r2SCAN on HSE06 geometries run on monoclinic ZrO2, Cl dopant on an O site next to a Sc dopant on a Zr site, charge +1, spin 1/2, on the O site with 3 Zr at a mean 2.09 Å, about C1 symmetry, nucleus: Zr with 7 O at 2.06 to 2.26 Å, 2.26 Å from the atom with the most spin (remark: this charge is never the stable one) finished: quadrupolar coupling constant of ⁹¹Zr = -27.4 MHz, net unpaired spin inside the atomic Voronoi polyhedron = -0.008 electrons
DD-PBE0 on HSE06 geometries run on ordered Hf0.5Zr0.5O2 (Pc), Sc dopant on a Hf site next to a W dopant on a Hf site, polar orthorhombic phase, Hf and Zr in alternate (001) planes, charge 0, spin 1/2, about C1 symmetry, nucleus: Zr with 7 O at 2.03 to 2.27 Å, 3.41 Å from the atom with the most spin (remark: not checked against measurements) finished: quadrupolar coupling constant of ⁹¹Zr = -25.1 MHz